GeTe, 2D sheet, ε_biax = -0.5% in plane
functional: PBE+SOC
ionization energy: 3.86 eV

GaAlTe₂, 2D sheet, ε_biax = -1.6% in plane
functional: PBE0@PBE
remark: doubtful
ionization energy: 6.05 eV

Ba₃SnO₄, 2D sheet, uniaxial Δa/a_0 = +2% at fixed transverse dimensions, with a the shortest lattice vector
functional: LAK
remark: doubtful
ionization energy: 3.72 eV

ScInSe₂Te, 2D sheet
functional: DFT-PBE
remark: doubtful
ionization energy: 5.74 eV

Ge₂SSe, 2D sheet, uniaxial Δa/a_0 = +4% at fixed transverse dimensions, with a the shortest lattice vector
functional: DFT-PBEsol
ionization energy: 4.79 eV

ZrSSe, 2D sheet
functional: HSE06@PBE
remark: doubtful
ionization energy: 6.35 eV

VOCl, 2D sheet, ε_biax = -1% in plane
functional: DFT-HSE06
remark: doubtful: this k-mesh is coarse for a metal
ionization energy: 7.11 eV

GaCl₃, 2D sheet
functional: DFT-PBE
ionization energy: 8.00 eV

GeSb₂SeTe₃, 2D sheet
functional: DFT-PBEsol
remark: doubtful
ionization energy: 4.65 eV

PbTiBr₆, 2D sheet, +3.2% uniaxial strain along the shortest lattice vector
functional: DFT-PBE
ionization energy: 6.58 eV

GeBi2Te4, sheet, -0.5% biaxial strain in its plane
functional: DFT-PBE
remark: doubtful
ionization energy: 4.59 eV

CoCl2, sheet
functional: DFT-PBE
ionization energy: 6.27 eV